{"formula": "Ba₂O₅Y₂", "sg": "C2/m", "xc": "BEEF-vdW", "electron effective mass [mₑ]": 0.73}
{"formula": "Sr2HfS4", "sg": "Pbam", "xc": "r2SCAN", "electron effective mass [mₑ]": 0.59}
{"formula": "BiCa₂P₂Pb₂SbSr₂", "sg": "Cm", "xc": "r2SCAN", "electron effective mass [mₑ]": 0.38}
{"formula": "Ag₂Se₄SiZn", "sg": "I-4", "xc": "rMS-RPBEl", "electron effective mass [mₑ]": 0.12}
{"formula": "CsO₈S₂Sc", "sg": "P-3m1", "xc": "PBEsol", "remark": "doubtful", "electron effective mass [mₑ]": 1.18}
{"formula": "F₃SSe₂Y₃", "sg": "R32", "xc": "WC", "electron effective mass [mₑ]": 0.29}
{"formula": "Ag₃F₇Ti", "sg": "R3m", "xc": "TASK", "electron effective mass [mₑ]": 0.97}
{"formula": "Hg₃SeTe₄Zn₂", "sg": "R3m", "xc": "HSE06", "electron effective mass [mₑ]": 0.04}
{"formula": "HSe₂Ta", "sg": "R3m", "xc": "rev-vdW-DF2", "electron effective mass [mₑ]": 0.56}
{"formula": "Mg₃Se₅TeZn₃", "sg": "P3m1", "xc": "r2SCAN", "electron effective mass [mₑ]": 0.17}
{"formula": "O₄Zn₂Zr", "sg": "C2/m", "xc": "r2SCAN", "electron effective mass [mₑ]": 0.39}
{"formula": "AuBrCa₂O₂", "sg": "R-3m", "xc": "HSE06", "electron effective mass [mₑ]": 0.53}
{"formula": "CaZn4Se5", "sg": "I-4m2", "xc": "optB88-vdW", "electron effective mass [mₑ]": 0.12}
{"formula": "AlCd₂CuS₄", "sg": "I-4", "xc": "PBEsol", "electron effective mass [mₑ]": 0.15}
{"formula": "CaK₂Mg₂Te₄", "sg": "C2/m", "xc": "r2SCAN", "electron effective mass [mₑ]": 0.25}
{"formula": "KIrSe2", "sg": "R3m", "xc": "TM", "electron effective mass [mₑ]": 0.33}